Simulation summary

Task: estimate the r2SCAN+rVV10 result for Al-substituted polar orthorhombic HfO2 with Al on 6.25% of cation sites and 1.56% of the O sites vacant to compensate it ((001) film, -1% biaxial strain, Hf30Al2O63 SQS cell, single domain, axis 1 = long axis, axis 3 ∥ P (fluorite reference)) (remark: not checked against measurements).
Answer: elastic constant C44 76 GPa, elastic constant C55 74 GPa and elastic constant C66 118 GPa

Task: estimate the LAK + Boltzmann transport with a constant mean free path result for intermetallic LuAgSn (P-62m, hexagonal) (r2SCAN lattice parameters and atomic positions) (remark: the same calculation in r2SCAN missed its lab check; so anisotropic that a polycrystal's value can lie far from the mean).
Answer: ordinary weak-field Hall coefficient at 295 K (negative if electron-like) (field along a) -25.3 ×10⁻¹⁰ m³/C, ordinary weak-field Hall coefficient at 295 K (negative if electron-like) (field along c) 51.1 ×10⁻¹⁰ m³/C and ordinary weak-field Hall coefficient at 295 K (negative if electron-like) (averaged over directions) 0.143 ×10⁻¹⁰ m³/C

Task: estimate the r2SCAN+rVV10//rev-vdW-DF2 result for the reaction RuH2(PF3)4(g) + 4 O3(g) → Ru(s) + 4 POF3(g) + H2(g) + 4 O2(g) (remark: this method missed its lab check, putting depositions too far uphill).
Answer: electronic reaction energy -16.54 eV, reaction free energy with each gas at 1 bar (200 °C) -19.06 eV, reaction free energy with each gas at 1 bar (300 °C) -19.58 eV and reaction free energy with each gas at 1 bar (400 °C) -20.08 eV

Q: What does HSE06 on r2SCAN geometries give for an O atom (bonded to 2 In and 2 Ga; 2.98 Å from the defect) at an O vacancy holding two H (charge 0; as two H on metals; the missing O was bonded to 2 Ga and 1 Zn; nearest metals Ga at 1.9 Å, Zn at 2.1 Å, Ga at 2.2 Å, In at 3.4 Å and Ga at 3.7 Å) in amorphous InGaZnO4 of low density (5.24 g/cm³) (remark: such values missed their lab check; a learned potential made the glass)?
A: The quadrupole coupling C_Q of ¹⁷O is -3.39 MHz.

Q: What does r2SCAN-D4//ωB97X-D3(BJ) give for the gas-phase bond fission of GaCl3(C2H4) yielding GaCl2(C2H4) + Cl (remark: not checked against measurements)?
A: The bond dissociation energy at 0 K is 3.98 eV.

Q: What does DFT-HSE06 give for B_{As} in arsenic triselenide (As2Se3) (C2/m, monoclinic) (at the 4i position with 6 Se nearest neighbours, average bond length 2.69 Å, with elemental reservoirs) (remark: not checked against measurements)?
A: The formation energy with Fermi level in mid gap is 0.32 eV, the most stable charge with Fermi level in mid gap is 0.00 e, the formation energy with Fermi level at valence band top (charge 0) is 0.32 eV and the formation energy with Fermi level at valence band top (charge -2) is 1.98 eV.

Task: estimate the r2SCAN ΔSCF on r2SCAN+rVV10 geometries result for an O atom (in Cl2HMoO2; bonded to Mo, and to Si of the surface) of reacted MoO2Cl2 (turned into Cl2HMoO2 (with H from the slab, on Si)) on Si(110), with one H on each top Si atom (coverage 0.80 per nm²) (remark: not checked against measurements; other products may be lower).
Answer: initial-state part of the O 1s shift (relative to O bonded to Mo in gaseous MoO2Cl2) -0.61 eV

Task: estimate the transition-state theory on PBEsol with r2SCAN+rVV10's prefactor result for a single Co adatom on bare α-quartz SiO2(0001), closed by siloxane bridges (remark: the same calculation in r2SCAN+rVV10 missed its lab check on barriers).
Answer: rate per path of hopping in the second easiest direction (25 °C) 7.3e+10 s⁻¹ and rate per path of hopping in the second easiest direction (100 °C) 1.6e+11 s⁻¹

Q: What does r2SCAN+rVV10 give for the reaction O-H* + Hf(OtBu)4 → O-Hf(OtBu)3* + tBuOH (Hf(OtBu)4 = tetrakis(tert-butoxo)hafnium) at a full inhibitor layer of (dimethylamino)trimethylsilane (bound by SiMe3(NMe2) + H* → SiC3H9* + C2H7N; 2.5 per nm²) on a-HfO2 slab with 6.7 surface OH per nm² (cell footprint 1.19 nm²) (remark: not checked against measurements; a surface atom is drawn up, over an unknown barrier; one patch of a glass that a learned potential made)?
A: The reaction energy (from the separated reactants to the adsorbed products) is 0.14 eV and the reaction energy (from the separated reactants to the separated products) is 0.69 eV.

Task: estimate the PBE0-D3(BJ) result for gaseous NbF4(NH2).
Answer: shortest Nb-F distance (centre to ligand) 1.851 Å, longest Nb-F distance (centre to ligand) 1.869 Å, Nb-N distance (centre to ligand) 1.936 Å, intrinsic atomic orbital charge on the central Nb 2.08 e and Bader charge on the central Nb 3.01 e

Task: estimate the r2SCAN+rVV10 result for the band of the C-O stretch of CO bonded to Mo (the lower in wavenumber of 2 such; 4 modes per cell) at the reacting site after the step Mo(CO)6 → Mo(CO)5* + CO on β-Si3N4(0001) functionalized with NH2 at 6.0/nm² and NH at 6.0/nm² (cell covering 1.5 square nanometres) (remark: such values missed their lab check in r2SCAN+rVV10; the product may have lower forms).
Answer: harmonic wavenumber of the band's lowest mode 1974 cm-1 and harmonic wavenumber of the band's highest mode 2030 cm-1

Task: estimate the DFT (LDA) result for Al-doped, O-deficient tetragonal HfO2 (P42/nmc) with Al on 18.8% of cation sites and compensating vacancies on 4.69% of O sites (cell and ions relaxed to zero stress, single Hf26Al6O61 SQS cell) (remark: the same calculation in r2SCAN+rVV10 missed its lab check; the polar phase is strongly distorted; the tetragonal cell is distorted, and is tetragonal only on average).
Answer: energy relative to the polar Pca21 phase -78.5 meV per formula unit

Q: What does rev-vdW-DF2 give for SiI2N(CH3)2/NbSi2(10-12) (Si-terminated) (remark: some starts fell apart, so it may be short-lived)?
A: The shortest bond from adsorbate N to surface Si is 2.01 Å, the shortest bond from adsorbate Si to surface Nb is 2.54 Å, the shortest bond from adsorbate Si to surface Si is 2.77 Å, the shortest bond from adsorbate I to surface Nb is 3.15 Å, the longest C-N bond length within the adsorbate is 1.49 Å and the N-Si bond length within the adsorbate is 1.90 Å.

Q: What does DFT-HSE06 give for V_{N} in sinoite (disilicon dinitride oxide) (total magnetic moment 0 μB for q = +1 and 1 μB for q = 0) (remark: the same atoms are lower as another defect; such barriers missed their lab check, and real ones can be far lower)?
A: The Marcus capture barrier (electron capture at charge +1) is 0.86 eV, the classical capture barrier from the configuration-coordinate curves (hole capture at charge 0) is 0.76 eV and the Marcus capture barrier (hole capture at charge 0) is 0.45 eV.

Q: What does DFT-PBEsol give for Sn-substituted anatase TiO2 (3 Sn on Ti sites per 8 formula units) (single quasirandom P2 supercell at zero stress, a ≤ b along the ideal anatase axes, single-domain state at 0 K with strain held fixed) (remark: the same calculation in r2SCAN+rVV10 missed its lab check)?
A: The permittivity between fields of ±1 MV/cm (along b) is 46.0, the polarization induced by 1 MV/cm (along b, in the stiffer sense) is 3.91 μC/cm², the energy density stored at 1 MV/cm (along b, in the stiffer sense) is 1.85 J/cm³, the polarization induced by 1 MV/cm (along b, in the softer sense) is 4.05 μC/cm² and the energy density stored at 1 MV/cm (along b, in the softer sense) is 1.91 J/cm³.

Task: estimate the PBE0-D3(BJ)//ωB97X-D3(BJ) result for gaseous Ni(EtCp)⁻ (triplet, anion of: (ethylcyclopentadienyl)nickel) (remark: the singlet is spin-contaminated, so the true gap is probably about twice this; a ground state's spin is unsure).
Answer: electronic energy of the singlet relative to the triplet 0.13 eV